DFT results

Compound; Symmetry; Theory; Mixing enthalpy with respect to R3̄ CaSnO₃ and R3̄ MgSnO₃ [meV per atom]
rhombohedral calcium magnesium tin oxide CaMgSn₂O₆; R3, #146; RPA@r²SCAN; 14.22